Simulation summary

1. oxygen-vacancy–nitrogen complex near the interface of an amorphous HfO2 film on amorphous In2O3, in the amorphous HfO2, 5.4 Å away from interface 1: DFT-r2SCAN (remark: one site in one model; a metastable level in HSE06; includes a wider rearrangement of the stack; the same calculation in HSE06 missed its lab check) +3/+2 CTL referenced to the VBM of amorphous In2O3 0.80 eV, +2/+1 CTL referenced to the VBM of amorphous In2O3 0.74 eV